[PBEsol] Li₄PCl [R3̄m, No. 166], (112̄0) facet, 10.5 Å thick film: calculated band gap = 1.2 eV
[rev-vdW-DF2] Pd2Au3 [C2/m] (remark: doubtful): D(E) averaged from about 0.2 eV below to about 0.2 eV above EF = 0.414 states/eV per atom
[PBE] Li [Fm-3m], (001) surface, 17.2 Å film: E_vac − EF = 3.1 eV; vs expt.: Li (phase not stated): work function = 2.9 eV (polycrystal, not well substantiated, field emission)
[PBE] intermetallic MnFe₆ [C2/m, No. 12], (001) facet, 16.9 Å thick film (remark: doubtful): E_vac − EF = 4.2 eV